First-principles data

MgZnGeS4 [No. 82] was studied in HSE06, where its computed smallest valence-to-conduction band gap at the same k-point equals 3.602 eV and its reciprocal of the direction-averaged inverse hole effective mass equals 0.646 m0.
Within vdW-DF3-opt1, ScAlN2 [No. 123] (pressure: 4.5 GPa) is found to have a V/N of 10 Å^3/atom.
Within PBEsol+D3(BJ)+SOC, RbCsMgBrCl3 [I4mm] (+1% biaxial strain in the (001) plane) is found to have a V/N of 29 Å^3/atom.
Zr3Cu2 [No. 139] was studied in SevenNet-l3i5 (machine-learned potential), where its formation energy from the elements equals -0.1 eV atom⁻¹.
Within PBEsol, LaGd2Al3Te6 [P1] is found to have an average distance from Gd to its 9 nearest neighbors of 3.173 Å.
Within r²SCAN+SOC, CaCd2As2 [No. 139] (using the CaAg2As2 cell parameters) is found to have a computed band gap of 0.0 eV.
Tl4As3Bi [Amm2] was studied in vdW-DF-cx, where its electronic density of states near the Fermi level (within about 0.2 eV) equals 0.183 states/eV per atom.
Within AM05, A15 Cr3Si is found to have an electronic density of states near the Fermi level (within about 0.2 eV) of 0.677 states/eV per atom.
LuTiSbO6 [No. 149] was studied in r²SCAN+D3(BJ), where its V/N equals 12 Å^3/atom.
Within HSE06, A15 V3Au [No. 223] (+1.2% equibiaxial strain in (001)) (remark: without LO-TO splitting) is found to have a highest Γ-point phonon frequency of 273 cm⁻¹.
LaLuScAu3 [No. 139] was studied in PBEsol, where its electronic density of states near the Fermi level (within about 0.4 eV) equals 0.788 states/eV per atom.
Within r2SCAN, TaRh3Zn2 [No. 123] is found to have a V/N of 14 Å^3/atom.
Hg3S2Se [No. 44] was studied in PBEsol, where its formation energy from the elements equals -0.2 eV atom⁻¹.
Within HSE06, Ni2Bi [No. 227] is found to have a V/N of 16 Å^3/atom.
Ta2CSeTe [No. 8] was studied in rVV10, where its electronic density of states near the Fermi level (within about 0.4 eV) equals 0.227 states/eV per atom.
Within HSE06+BSE, SnGeS4 [No. 82] (+4.5% (100) biaxial strain, out-of-plane dimension fixed) is found to have a binding energy E_bind of the lowest momentum-direct exciton of 0.522 eV, an EX (lowest bright state) of 2.821 eV and a refractive index at λ = 589 nm from the Bethe–Salpeter equation of 2.562.
Within PBEsol, NaPd3B [No. 191] (remark: without LO-TO splitting) is found to have a highest Γ-point phonon frequency of 609 cm⁻¹.
Within HSEsol, CmNi2 [Fd-3m] is found to have a magnetization M of 0.0 μ_B/atom.
Within PBEsol, Ta2W4Ti [No. 166] is found to have a V/N of 16 Å^3/atom.
Within r2SCAN, SrCaCd [P4/nmm] is found to have a formation energy from the elements of -0.2 eV atom⁻¹.
Within PBEsol+SOC, BaSrCrTaO6 [No. 216] (remark: not the ground state) is found to have a maximum spin magnetic moment on a single atom of 2.667 μB and a max. abs. orbital moment on a single atom of 0.047 μB.
CaReF6 [No. 148] (+1% equibiaxial strain in (11-20)) was studied in PBEsol, where its V/N equals 18 Å^3/atom.
Within r2SCAN, GeSi6C [No. 160] (+0.8% uniaxial strain parallel to [1-100]) is found to have a unit-cell edge length c of 36.46 Å, a theoretical density of 2.882 g/cm3, a mean nearest-neighbor separation of 2.195 Å, a minimum first-shell distance around C of 1.899 Å, a first-shell C bond distance (max.) of 1.899 Å and a mean transverse normal strain of -0.164 %.
Within PBEsol, MgCd4S5 [No. 82] is found to have a formation energy from the elements of -0.8 eV atom⁻¹.